{"formula": "AlGaSb2", "sg": "Pmc21", "xc": "LDA", "volume [Å³/atom]": 28.1}